Relaxed structures from a DFT study of the reaction N-Ti(NH2)(NMe2)2* + NH3 → N-Ti(NH2)2(NMe2)* + HNMe2 (co-reactant's ligand exchange; following N-H* + Ti(NMe2)4 → N-Ti(NMe2)3* + HNMe2 and then N-Ti(NMe2)3* + NH3 → N-Ti(NH2)(NMe2)2* + HNMe2; the grafted Ti is bonded to one NH of the surface) on β-Si3N4(0001) with 6.0 NH2 and 6.0 NH per nm²

They can include metastable forms, forms that only their symmetry keeps from distorting, and reference structures, such as a clean host or a free molecule. Many lattices were held, and may come from another functional. Learned potentials proposed many of the starting structures, and made any amorphous part.

A slab (4 C, 61 H, 73 N, 45 Si and 1 Ti atoms), relaxed in r2SCAN+rVV10 with the first 60 atoms held:
184
Lattice="13.1581 0 0 -6.5791 11.3953 0 0 0 27.5" pbc="T T F"
H 10.907 0.976 6
H 6.859 1.361 6
H 1.971 1.461 6
H 4.328 4.775 6
H 0.28 5.159 6
H 8.55 5.26 6
H -2.251 8.573 6
H 6.859 8.958 6
H 1.971 9.058 6
H 4.546 1.866 6.36
H -0.657 2.727 6.36
H 9.269 3.005 6.359
H -2.033 5.664 6.36
H 5.922 6.525 6.36
H 2.689 6.803 6.359
H 4.546 9.463 6.36
H -0.657 10.323 6.36
H -3.89 10.602 6.359
N 8.772 0 7.197
Si 10.487 0.212 7.197
Si 7.731 1.379 7.197
Si 1.52 2.207 7.197
N -0.203 2.392 7.197
N 4.609 2.426 7.197
N 8.752 2.779 7.197
N 2.193 3.798 7.197
Si 3.908 4.011 7.197
Si 1.152 5.177 7.197
Si 8.099 6.006 7.197
N -1.97 6.225 7.197
N 6.376 6.191 7.197
N 2.173 6.577 7.197
N -4.386 7.597 7.197
Si -2.672 7.809 7.197
Si 7.731 8.975 7.197
Si 1.52 9.804 7.197
N -0.203 9.989 7.197
N 4.609 10.023 7.197
N -4.406 10.375 7.197
N 4.386 0 8.649
N 10.985 1.02 8.649
N 1.97 1.372 8.649
N 6.783 1.406 8.649
Si 5.059 1.591 8.649
Si -1.152 2.42 8.649
Si 9.251 3.586 8.649
N -2.193 3.799 8.649
N 4.406 4.818 8.649
N 0.203 5.205 8.649
N 8.549 5.171 8.649
Si -1.52 5.389 8.649
Si 5.427 6.218 8.649
Si 2.672 7.384 8.649
N 4.386 7.597 8.649
N -2.173 8.617 8.649
N 1.97 8.969 8.649
N 6.782 9.003 8.649
Si 5.059 9.188 8.649
Si -1.152 10.017 8.649
Si -3.908 11.183 8.649
Si 10.493 0.199 10.1
Si 7.739 1.388 10.1
Si 1.506 2.208 10.102
N -0.219 2.392 10.093
N 4.617 2.413 10.094
N 8.76 2.79 10.092
N 2.193 3.799 10.133
Si 3.914 3.998 10.1
Si 1.16 5.19 10.101
Si 8.085 6.008 10.1
N -1.961 6.211 10.094
N 6.36 6.191 10.094
N 2.182 6.592 10.096
N -4.386 7.598 10.131
Si -2.665 7.797 10.1
Si 7.737 8.988 10.102
Si 1.506 9.803 10.106
N -0.219 9.988 10.093
N 4.617 10.009 10.096
N -4.401 10.39 10.094
N 2.194 11.393 10.132
N 4.383 -0.001 11.643
N 10.992 1.002 11.551
N 1.952 1.375 11.556
N 6.795 1.417 11.55
Si 5.077 1.584 11.553
Si -1.162 2.408 11.555
Si 9.245 3.601 11.552
N -2.193 3.797 11.647
N 4.412 4.801 11.554
N 0.217 5.221 11.557
N 8.533 5.175 11.551
Si -1.504 5.384 11.556
Si 5.417 6.207 11.555
Si 2.667 7.404 11.558
N -2.168 8.599 11.552
N 1.946 8.973 11.565
N 6.794 9.017 11.557
Si 5.075 9.188 11.56
Si -1.165 10.007 11.552
Si -3.914 11.197 11.556
N 4.387 7.6 11.654
N -0.153 2.426 12.935
N 4.57 2.448 12.935
N 8.741 2.732 12.932
N -2.017 6.249 12.937
N 6.423 6.215 12.936
N 2.192 6.511 12.942
N -0.164 10.03 12.934
N 4.564 10.06 12.944
N -4.408 10.32 12.939
Si 10.469 0.239 13.016
Si 7.718 1.365 13.017
Si 1.541 2.206 13.019
Si 3.904 4.017 13.014
Si 1.148 5.155 13.017
Si 8.118 6.004 13.014
Si -2.684 7.822 13.011
Si 7.723 8.956 13.019
Si 1.527 9.808 13.039
N 8.77 0.004 13.183
N 2.199 3.795 13.186
N 8.772 7.593 13.176
H 4.168 1.815 13.627
H 9.502 2.685 13.611
H -0.485 3.121 13.606
H -2.441 5.616 13.617
H 2.974 6.419 13.594
H 6.094 6.906 13.613
H 4.168 9.426 13.637
H -3.647 10.271 13.619
H -0.506 10.713 13.611
H 1.813 7.955 14.33
N 10.901 1.168 14.4
N 6.738 1.281 14.43
N 2.1 1.372 14.426
N 4.357 4.919 14.419
N 0.139 5.088 14.419
N 8.679 5.173 14.423
N -2.238 8.732 14.409
N 6.724 8.859 14.424
H 5.344 5.12 14.525
H -0.526 5.839 14.548
H -1.255 8.951 14.504
N 1.976 8.958 14.463
H 1.784 0.419 14.553
H 11.86 1.442 14.556
H 6.098 2.03 14.647
H 8.364 4.222 14.557
H 6.03 9.574 14.586
H 7.203 0.895 15.243
H 10.372 1.039 15.25
H 2.023 1.904 15.283
H 3.957 4.565 15.279
H 0.626 4.87 15.278
H 8.609 5.712 15.277
H -2.637 8.402 15.278
H 7.204 8.61 15.279
H 4.637 10.715 15.871
H 3.651 7.151 16.075
Ti 2.341 9.482 16.275
H 2.337 6.026 16.443
H -0.417 9.371 16.405
H -0.927 11.067 16.355
N 4.09 10.181 16.537
C 2.969 6.823 16.869
C -0.321 10.336 16.913
N 1.075 10.721 17.001
H 4.653 9.925 17.348
H 7.291 1.374 17.407
N 2.175 7.927 17.368
H 3.587 6.372 17.665
C 7.855 0.511 17.802
H 8.914 0.772 17.827
H -0.767 10.225 17.916
H 0.546 6.773 18.06
C 1.256 7.541 18.409
H 7.511 0.357 18.838
H 0.685 8.406 18.751
H 3.768 8.543 18.827
H 1.786 7.117 19.278
N 4.604 8.839 19.331
H 5.055 8.004 19.687
H 4.289 9.368 20.137

A slab (4 C, 61 H, 73 N, 45 Si and 1 Ti atoms), relaxed in r2SCAN+rVV10 with the first 60 atoms held:
184
Lattice="13.1581 0 0 -6.5791 11.3953 0 0 0 27.5" pbc="T T F"
H 10.907 0.976 6
H 6.859 1.361 6
H 1.971 1.461 6
H 4.328 4.775 6
H 0.28 5.159 6
H 8.55 5.26 6
H -2.251 8.573 6
H 6.859 8.958 6
H 1.971 9.058 6
H 4.546 1.866 6.36
H -0.657 2.727 6.36
H 9.268 3.005 6.359
H -2.033 5.664 6.36
H 5.922 6.525 6.36
H 2.69 6.803 6.359
H 4.546 9.463 6.36
H -0.657 10.323 6.36
H -3.89 10.602 6.359
N 8.772 0 7.197
Si 10.487 0.212 7.197
Si 7.731 1.378 7.197
Si 1.52 2.207 7.197
N -0.203 2.392 7.197
N 4.609 2.426 7.197
N 8.752 2.779 7.197
N 2.193 3.798 7.197
Si 3.908 4.011 7.197
Si 1.152 5.177 7.197
Si 8.099 6.006 7.197
N -1.97 6.225 7.197
N 6.376 6.19 7.197
N 2.173 6.577 7.197
N -4.386 7.597 7.197
Si -2.672 7.809 7.197
Si 7.731 8.975 7.197
Si 1.52 9.804 7.197
N -0.203 9.989 7.197
N 4.609 10.023 7.197
N -4.406 10.375 7.197
N 4.386 0 8.649
N 10.985 1.02 8.649
N 1.97 1.372 8.649
N 6.782 1.406 8.649
Si 5.059 1.591 8.649
Si -1.152 2.42 8.649
Si 9.251 3.586 8.649
N -2.193 3.798 8.649
N 4.406 4.818 8.649
N 0.203 5.205 8.649
N 8.549 5.171 8.649
Si -1.52 5.39 8.649
Si 5.427 6.218 8.649
Si 2.672 7.384 8.649
N 4.386 7.597 8.649
N -2.173 8.617 8.649
N 1.97 8.969 8.649
N 6.782 9.003 8.649
Si 5.059 9.188 8.649
Si -1.152 10.017 8.649
Si -3.908 11.183 8.649
N 8.772 0 10.133
Si 10.493 0.201 10.106
Si 7.737 1.388 10.107
Si 1.504 2.209 10.101
N -0.22 2.392 10.094
N 4.62 2.411 10.097
N 8.759 2.792 10.095
N 2.193 3.799 10.134
Si 3.915 3.995 10.101
Si 1.16 5.191 10.102
Si 8.085 6.01 10.097
N -1.961 6.212 10.095
N 6.361 6.19 10.091
N 2.18 6.593 10.095
N -4.386 7.599 10.13
Si -2.665 7.797 10.099
Si 7.737 8.989 10.102
Si 1.508 9.805 10.107
N -0.218 9.991 10.092
N 4.615 10.009 10.092
N -4.4 10.39 10.094
Si 9.249 3.605 11.549
Si 5.411 6.207 11.547
Si -1.164 10.009 11.548
N 4.384 0.001 11.645
N 10.993 0.996 11.561
N 1.953 1.378 11.554
N 6.802 1.424 11.57
Si 5.083 1.585 11.56
Si -1.165 2.402 11.557
N -2.191 3.798 11.648
N 4.419 4.793 11.555
N 0.219 5.224 11.558
N 8.537 5.181 11.551
Si -1.502 5.385 11.555
Si 2.663 7.407 11.556
N 4.382 7.594 11.639
N -2.168 8.601 11.551
N 1.943 8.976 11.567
N 6.793 9.017 11.554
Si 5.071 9.181 11.551
Si -3.913 11.2 11.554
N -0.147 2.444 12.929
N 4.563 2.437 12.949
N 8.746 2.74 12.932
N 6.417 6.231 12.926
N -2.027 6.25 12.934
N 2.194 6.511 12.937
N -0.158 10.039 12.924
N 4.559 10.039 12.927
N -4.409 10.327 12.937
Si 10.488 0.22 13.044
Si 7.735 1.366 13.044
Si 1.542 2.213 13.015
Si 3.91 4.017 13.017
Si 1.153 5.157 13.017
Si 8.109 6.023 12.999
Si -2.688 7.825 13.008
Si 7.715 8.969 13.02
Si 1.537 9.81 13.049
N 8.781 0.005 13.194
N 2.205 3.798 13.187
N -4.39 7.605 13.177
H 4.09 1.807 13.601
H -0.481 3.13 13.608
H -2.421 5.617 13.628
H 2.969 6.437 13.599
H 6.081 6.918 13.603
H -3.652 10.28 13.62
H -0.546 10.654 13.633
H 9.432 2.817 13.676
H 4.223 9.417 13.659
H 1.743 7.952 14.336
H 11.996 1.317 14.435
N 2.102 1.375 14.422
N 4.369 4.922 14.416
N 0.144 5.099 14.422
N 8.606 5.176 14.435
N -2.23 8.728 14.407
N 6.722 8.886 14.431
H 1.773 0.426 14.548
N 11.055 0.947 14.483
N 6.853 1.403 14.52
H 8.148 4.276 14.533
H 5.356 5.12 14.52
H -1.24 8.902 14.516
N 1.939 8.948 14.473
H 5.968 1.88 14.593
H -0.502 5.867 14.55
H 6.054 9.624 14.612
H 10.469 1.53 15.085
H 6.988 0.654 15.188
H 2.011 1.909 15.278
H 3.973 4.57 15.279
H 0.644 4.898 15.279
H 8.425 5.739 15.26
H -2.645 8.405 15.271
H 7.219 8.635 15.276
H 4.318 10.93 15.945
H 8.447 2.5 15.993
H 3.619 7.095 16.003
H 9.552 3.718 16.054
N 9.395 2.742 16.282
Ti 2.268 9.419 16.318
H -1.113 10.816 16.438
H -0.515 9.144 16.451
H 2.467 5.886 16.584
N 3.96 10.219 16.596
C 3.045 6.778 16.882
C -0.463 10.103 16.976
N 0.91 10.552 17.069
H 9.453 2.634 17.287
H 4.667 9.955 17.271
N 2.18 7.835 17.355
H 7.064 1.18 17.542
H 3.766 6.465 17.655
C 7.631 0.313 17.923
H 8.684 0.587 17.995
H -0.904 9.955 17.976
H 0.734 6.606 18.282
C 1.396 7.46 18.502
H 0.777 8.299 18.826
H 7.255 0.107 18.939
H 2.036 7.162 19.347

A slab (2 C, 54 H, 72 N, 45 Si and 1 Ti atoms), relaxed in r2SCAN+rVV10 with the first 60 atoms held:
174
Lattice="13.1581 0 0 -6.5791 11.3953 0 0 0 27.5" pbc="T T F"
H 10.907 0.976 6
H 6.859 1.361 6
H 1.971 1.461 6
H 4.328 4.775 6
H 0.28 5.159 6
H 8.55 5.26 6
H -2.251 8.573 6
H 6.859 8.958 6
H 1.971 9.058 6
H 4.546 1.866 6.36
H -0.657 2.727 6.36
H 9.269 3.005 6.359
H -2.033 5.664 6.36
H 5.922 6.525 6.36
H 2.689 6.803 6.359
H 4.546 9.463 6.36
H -0.657 10.323 6.36
H -3.89 10.602 6.359
N 8.772 0 7.197
Si 10.487 0.212 7.197
Si 7.731 1.379 7.197
Si 1.52 2.207 7.197
N -0.203 2.392 7.197
N 4.609 2.426 7.197
N 8.752 2.779 7.197
N 2.193 3.798 7.197
Si 3.908 4.011 7.197
Si 1.152 5.177 7.197
Si 8.099 6.006 7.197
N -1.97 6.225 7.197
N 6.376 6.191 7.197
N 2.173 6.577 7.197
N -4.386 7.597 7.197
Si -2.672 7.809 7.197
Si 7.731 8.975 7.197
Si 1.52 9.804 7.197
N -0.203 9.989 7.197
N 4.609 10.023 7.197
N -4.406 10.375 7.197
N 4.386 0 8.649
N 10.985 1.02 8.649
N 1.97 1.372 8.649
N 6.783 1.406 8.649
Si 5.059 1.591 8.649
Si -1.152 2.42 8.649
Si 9.251 3.586 8.649
N -2.193 3.799 8.649
N 4.406 4.818 8.649
N 0.203 5.205 8.649
N 8.549 5.171 8.649
Si -1.52 5.389 8.649
Si 5.427 6.218 8.649
Si 2.672 7.384 8.649
N 4.386 7.597 8.649
N -2.173 8.617 8.649
N 1.97 8.969 8.649
N 6.782 9.003 8.649
Si 5.059 9.188 8.649
Si -1.152 10.017 8.649
Si -3.908 11.183 8.649
Si 10.494 0.2 10.103
Si 7.739 1.387 10.102
Si 1.504 2.207 10.102
N -0.221 2.392 10.095
N 4.618 2.412 10.094
N 8.76 2.791 10.092
N 2.193 3.798 10.133
Si 3.914 3.997 10.1
Si 1.16 5.19 10.101
Si 8.086 6.009 10.099
N -1.961 6.212 10.094
N 6.361 6.19 10.093
N 2.182 6.591 10.095
N -4.386 7.598 10.13
Si -2.665 7.798 10.101
Si 7.738 8.988 10.102
Si 1.506 9.803 10.105
N -0.218 9.989 10.092
N 4.619 10.01 10.095
N -4.401 10.39 10.094
N 2.195 11.394 10.132
Si 9.244 3.604 11.548
N 4.383 0 11.641
N 10.991 0.999 11.559
N 1.946 1.374 11.557
N 6.798 1.418 11.554
Si 5.079 1.584 11.554
Si -1.166 2.406 11.558
N 4.414 4.799 11.554
N 0.217 5.22 11.557
N 8.536 5.18 11.552
Si -1.504 5.387 11.556
Si 5.417 6.206 11.553
Si 2.669 7.404 11.555
N 4.388 7.596 11.648
N -2.168 8.601 11.553
N 1.947 8.972 11.562
N 6.796 9.015 11.558
Si 5.076 9.184 11.557
Si -1.164 10.008 11.55
Si -3.914 11.198 11.555
N 10.963 3.799 11.651
N -0.157 2.438 12.941
N 4.565 2.446 12.934
N 8.734 2.732 12.926
N 6.425 6.22 12.934
N -2.017 6.253 12.937
N 2.196 6.508 12.936
N -0.162 10.031 12.927
N 4.565 10.053 12.935
N -4.405 10.322 12.939
Si 10.471 0.225 13.028
Si 7.715 1.359 13.028
Si 1.539 2.207 13.02
Si 3.904 4.016 13.013
Si 1.151 5.157 13.015
Si 8.119 6.011 13.013
Si -2.679 7.828 13.017
Si 7.722 8.962 13.023
Si 1.529 9.805 13.038
N 8.77 0 13.187
N 2.198 3.795 13.185
N -4.383 7.599 13.184
H 4.16 1.813 13.625
H 9.449 2.784 13.644
H -0.466 3.165 13.59
H -2.427 5.62 13.623
H 2.975 6.424 13.593
H 6.089 6.905 13.612
H -3.65 10.285 13.624
H -0.515 10.696 13.616
H 4.223 9.428 13.663
H 1.761 7.934 14.307
N 6.747 1.298 14.44
N 2.094 1.371 14.428
N 4.36 4.919 14.415
N 0.142 5.096 14.421
N 8.666 5.172 14.428
N -2.227 8.728 14.424
N 6.724 8.878 14.431
N 10.974 1.009 14.475
H 11.854 1.505 14.482
H 5.346 5.121 14.522
H -0.509 5.86 14.547
N 1.945 8.932 14.455
H 1.761 0.425 14.558
H 6.075 2.02 14.645
H 8.274 4.253 14.588
H -1.238 8.898 14.555
H 6.059 9.618 14.613
H 10.291 1.402 15.105
H 7.14 0.846 15.26
H 2.009 1.908 15.281
H 3.956 4.575 15.277
H 0.643 4.9 15.278
H 8.615 5.733 15.27
H -2.661 8.398 15.277
H 7.214 8.615 15.276
H 3.631 7.184 16.003
H 4.371 10.884 15.982
Ti 2.239 9.418 16.28
H 2.482 5.938 16.505
N 3.951 10.188 16.6
H -0.115 10.554 16.588
C 3.035 6.828 16.852
N 0.856 10.614 16.875
N 2.137 7.854 17.333
H 4.61 9.888 17.307
H 3.739 6.502 17.635
H 0.957 11.332 17.581
H 0.728 6.562 18.223
C 1.346 7.442 18.464
H 0.686 8.253 18.776
H 1.984 7.165 19.318

A slab (2 C, 54 H, 72 N, 45 Si and 1 Ti atoms), relaxed in r2SCAN+rVV10 with the first 60 atoms held:
174
Lattice="13.1581 0 0 -6.5791 11.3953 0 0 0 27.5" pbc="T T F"
H 10.907 0.976 6
H 6.859 1.361 6
H 1.971 1.461 6
H 4.328 4.775 6
H 0.28 5.159 6
H 8.55 5.26 6
H -2.251 8.573 6
H 6.859 8.958 6
H 1.971 9.058 6
H 4.546 1.866 6.36
H -0.657 2.727 6.36
H 9.269 3.005 6.359
H -2.033 5.664 6.36
H 5.922 6.525 6.36
H 2.689 6.803 6.359
H 4.546 9.463 6.36
H -0.657 10.323 6.36
H -3.89 10.602 6.359
N 8.772 0 7.197
Si 10.487 0.212 7.197
Si 7.731 1.379 7.197
Si 1.52 2.207 7.197
N -0.203 2.392 7.197
N 4.609 2.426 7.197
N 8.752 2.779 7.197
N 2.193 3.798 7.197
Si 3.908 4.011 7.197
Si 1.152 5.177 7.197
Si 8.099 6.006 7.197
N -1.97 6.225 7.197
N 6.376 6.191 7.197
N 2.173 6.577 7.197
N -4.386 7.597 7.197
Si -2.672 7.809 7.197
Si 7.731 8.975 7.197
Si 1.52 9.804 7.197
N -0.203 9.989 7.197
N 4.609 10.023 7.197
N -4.406 10.375 7.197
N 4.386 0 8.649
N 10.985 1.02 8.649
N 1.97 1.372 8.649
N 6.783 1.406 8.649
Si 5.059 1.591 8.649
Si -1.152 2.42 8.649
Si 9.251 3.586 8.649
N -2.193 3.799 8.649
N 4.406 4.818 8.649
N 0.203 5.205 8.649
N 8.549 5.171 8.649
Si -1.52 5.389 8.649
Si 5.427 6.218 8.649
Si 2.672 7.384 8.649
N 4.386 7.597 8.649
N -2.173 8.617 8.649
N 1.97 8.969 8.649
N 6.782 9.003 8.649
Si 5.059 9.188 8.649
Si -1.152 10.017 8.649
Si -3.908 11.183 8.649
Si 10.494 0.2 10.103
Si 7.739 1.387 10.101
Si 1.504 2.207 10.102
N -0.221 2.392 10.095
N 4.618 2.413 10.094
N 8.76 2.791 10.092
N 2.193 3.798 10.132
Si 3.914 3.997 10.1
Si 1.16 5.19 10.101
Si 8.086 6.009 10.099
N -1.961 6.211 10.094
N 6.361 6.19 10.093
N 2.182 6.591 10.095
N -4.385 7.599 10.13
Si -2.664 7.798 10.101
Si 7.738 8.988 10.102
Si 1.506 9.803 10.105
N -0.218 9.989 10.091
N 4.619 10.009 10.096
N -4.4 10.39 10.094
N 2.195 11.394 10.132
Si 9.245 3.605 11.547
Si -1.165 10.009 11.549
N 4.383 0.001 11.64
N 10.991 0.999 11.56
N 1.946 1.374 11.557
N 6.798 1.419 11.553
Si 5.079 1.585 11.554
Si -1.165 2.405 11.557
N 4.414 4.799 11.554
N 0.217 5.22 11.556
N 8.536 5.18 11.552
Si -1.504 5.385 11.555
Si 5.418 6.206 11.554
Si 2.669 7.404 11.555
N 4.388 7.596 11.649
N -2.167 8.6 11.555
N 1.947 8.972 11.561
N 6.797 9.015 11.559
Si 5.077 9.184 11.557
Si -3.913 11.198 11.556
N 10.964 3.798 11.65
N -0.157 2.436 12.941
N 4.565 2.447 12.934
N 8.736 2.731 12.925
N -2.018 6.25 12.936
N 6.426 6.22 12.934
N 2.194 6.509 12.937
N -0.162 10.036 12.925
N 4.565 10.053 12.936
N -4.403 10.321 12.939
Si 10.471 0.225 13.029
Si 7.715 1.36 13.026
Si 1.539 2.206 13.02
Si 3.903 4.016 13.013
Si 1.15 5.156 13.014
Si 8.12 6.01 13.014
Si -2.676 7.826 13.019
Si 7.724 8.961 13.024
Si 1.529 9.806 13.035
N 8.77 0.001 13.187
N 2.198 3.795 13.184
N -4.381 7.598 13.186
H 4.162 1.813 13.625
H 9.453 2.78 13.642
H -0.466 3.163 13.591
H -2.43 5.616 13.621
H 2.972 6.426 13.595
H 6.09 6.905 13.613
H -3.65 10.285 13.627
H -0.511 10.705 13.611
H 4.227 9.428 13.665
H 1.755 7.938 14.309
N 6.746 1.301 14.438
N 2.095 1.372 14.428
N 4.358 4.92 14.415
N 0.141 5.09 14.419
N 8.667 5.17 14.428
N -2.211 8.72 14.427
N 6.726 8.878 14.431
N 10.972 1.008 14.477
H 11.853 1.502 14.49
H 5.344 5.122 14.523
H -0.513 5.851 14.548
H -1.22 8.902 14.527
N 1.942 8.935 14.453
H 1.764 0.425 14.559
H 6.078 2.028 14.64
H 8.277 4.25 14.587
H 6.065 9.621 14.613
H 10.289 1.393 15.112
H 7.146 0.86 15.259
H 2.011 1.91 15.281
H 3.955 4.575 15.277
H 0.642 4.89 15.275
H 8.619 5.73 15.27
H -2.605 8.365 15.289
H 7.216 8.614 15.276
H 4.367 10.872 15.984
H 3.623 7.177 16.058
Ti 2.229 9.427 16.278
H 2.446 5.94 16.513
N 3.949 10.175 16.604
H -0.109 10.601 16.575
C 2.99 6.826 16.882
N 0.861 10.642 16.867
N 2.078 7.86 17.32
H 4.616 9.866 17.299
H 0.971 11.352 17.58
H 3.657 6.498 17.696
H 0.585 6.579 18.08
C 1.2 7.443 18.383
H 0.533 8.261 18.659
H 1.767 7.14 19.277

A slab (2 C, 54 H, 72 N, 45 Si and 1 Ti atoms), relaxed in r2SCAN+rVV10 with the first 60 atoms held:
174
Lattice="13.1581 0 0 -6.5791 11.3953 0 0 0 27.5" pbc="T T F"
H 10.907 0.976 6
H 6.859 1.361 6
H 1.971 1.461 6
H 4.328 4.775 6
H 0.28 5.159 6
H 8.55 5.26 6
H -2.251 8.573 6
H 6.859 8.958 6
H 1.971 9.058 6
H 4.546 1.866 6.36
H -0.657 2.727 6.36
H 9.269 3.005 6.359
H -2.033 5.664 6.36
H 5.922 6.525 6.36
H 2.689 6.803 6.359
H 4.546 9.463 6.36
H -0.657 10.323 6.36
H -3.89 10.602 6.359
N 8.772 0 7.197
Si 10.487 0.212 7.197
Si 7.731 1.379 7.197
Si 1.52 2.207 7.197
N -0.203 2.392 7.197
N 4.609 2.426 7.197
N 8.752 2.779 7.197
N 2.193 3.798 7.197
Si 3.908 4.011 7.197
Si 1.152 5.177 7.197
Si 8.099 6.006 7.197
N -1.97 6.225 7.197
N 6.376 6.191 7.197
N 2.173 6.577 7.197
N -4.386 7.597 7.197
Si -2.672 7.809 7.197
Si 7.731 8.975 7.197
Si 1.52 9.804 7.197
N -0.203 9.989 7.197
N 4.609 10.023 7.197
N -4.406 10.375 7.197
N 4.386 0 8.649
N 10.985 1.02 8.649
N 1.97 1.372 8.649
N 6.783 1.406 8.649
Si 5.059 1.591 8.649
Si -1.152 2.42 8.649
Si 9.251 3.586 8.649
N -2.193 3.799 8.649
N 4.406 4.818 8.649
N 0.203 5.205 8.649
N 8.549 5.171 8.649
Si -1.52 5.389 8.649
Si 5.427 6.218 8.649
Si 2.672 7.384 8.649
N 4.386 7.597 8.649
N -2.173 8.617 8.649
N 1.97 8.969 8.649
N 6.782 9.003 8.649
Si 5.059 9.188 8.649
Si -1.152 10.017 8.649
Si -3.908 11.183 8.649
N 8.773 -0.001 10.132
Si 10.493 0.201 10.103
Si 7.739 1.39 10.103
Si 1.505 2.208 10.101
N -0.22 2.391 10.094
N 4.619 2.414 10.095
N 8.761 2.791 10.095
N 2.193 3.798 10.132
Si 3.914 3.997 10.101
Si 1.159 5.189 10.101
Si 8.086 6.005 10.102
N -1.962 6.211 10.094
N 6.361 6.19 10.094
N 2.181 6.59 10.093
N -4.386 7.596 10.131
Si -2.665 7.797 10.1
Si 7.739 8.987 10.1
Si 1.506 9.804 10.103
N -0.218 9.989 10.091
N 4.619 10.011 10.094
N -4.399 10.389 10.094
N 4.386 0.004 11.642
N 10.993 1 11.561
N 1.949 1.375 11.556
N 6.8 1.419 11.557
Si 5.082 1.589 11.557
Si -1.163 2.409 11.556
Si 9.244 3.597 11.559
N 10.963 3.797 11.649
N 4.411 4.801 11.554
N 0.214 5.219 11.555
N 8.53 5.172 11.557
Si -1.506 5.384 11.555
Si 5.415 6.205 11.554
Si 2.666 7.402 11.553
N 4.386 7.595 11.646
N -2.168 8.601 11.553
N 1.948 8.972 11.557
N 6.795 9.015 11.554
Si 5.074 9.181 11.552
Si -1.164 10.009 11.55
Si -3.909 11.201 11.553
N -0.155 2.432 12.937
N 4.564 2.457 12.936
N 8.75 2.72 12.942
N -2.02 6.249 12.936
N 6.422 6.221 12.936
N 2.184 6.514 12.934
N -0.164 10.026 12.93
N 4.559 10.042 12.933
N -4.397 10.321 12.934
Si 10.477 0.223 13.023
Si 7.72 1.356 13.031
Si 1.539 2.21 13.018
Si 3.899 4.026 13.017
Si 1.145 5.159 13.016
Si 8.116 6.006 13.018
Si -2.681 7.824 13.014
Si 7.731 8.96 13.009
Si 1.528 9.804 13.028
N 2.194 3.799 13.182
N -4.386 7.595 13.179
N 2.196 11.389 13.184
H 4.161 1.823 13.626
H 9.495 2.686 13.638
H -0.485 3.128 13.61
H -2.443 5.616 13.617
H 2.952 6.447 13.604
H 6.076 6.889 13.624
H 4.194 9.41 13.643
H -3.636 10.267 13.613
H -0.502 10.714 13.605
N 10.95 1.102 14.438
N 6.721 1.274 14.422
N 2.1 1.376 14.424
N 4.335 4.938 14.422
N 0.142 5.099 14.422
N 8.673 5.174 14.426
H 1.705 7.957 14.361
N -2.234 8.727 14.419
N 6.735 8.923 14.431
H 1.799 0.419 14.547
H 11.929 1.366 14.457
H -0.531 5.845 14.54
H -1.25 8.941 14.52
N 1.955 8.946 14.456
H 6.125 9.725 14.548
H 6.047 2 14.614
H 8.358 4.223 14.561
H 5.319 5.123 14.566
H 10.713 0.613 15.295
H 7.101 0.836 15.253
H 2.02 1.906 15.283
H 3.891 4.625 15.276
H 0.638 4.907 15.283
H 8.612 5.71 15.283
H -2.623 8.37 15.283
H 7.282 8.773 15.272
H 4.854 8.633 15.866
Ti 2.39 9.457 16.239
H 8.832 0.704 16.394
N 4.262 9.2 16.465
H -0.239 9.102 16.657
H -0.303 7.334 16.788
N 1.894 11.237 16.792
H 4.835 9.681 17.149
C 0.085 8.25 17.266
N 1.529 8.224 17.384
H 7.987 0.056 17.655
H 1.703 6.164 17.805
C 2.016 7.144 18.205
H 3.105 7.167 18.243
H -0.396 8.348 18.251
H 1.625 7.212 19.232
